{"formula": "bixbyite lanthana", "case": "Nb(La) center, Wyckoff 24d, CN = 6 (O), d_avg = 2.45 Å", "xc": "DD-RSH-CAM", "minimum Nb–O interatomic distance in charge state -1 [Å]": 1.96, "off-centre displacement of the Nb atom at charge -1 [Å]": 0.81, "minimum Nb–O interatomic distance in charge state -2 [Å]": 1.96, "off-centre displacement of the Nb atom at charge -2 [Å]": 0.81}